adsorbed Mo(PF3)6 on the Si-terminated (110) surface of Mo3Si at a preadsorbed Si coverage of 8.9 atoms nm⁻², A = 2.03 nm²; rev-vdW-DF2; longest molybdenum-phosphorus bond length in the adsorbate: 2.38 angstrom; longest fluorine-phosphorus bond length in the adsorbate: 1.58 angstrom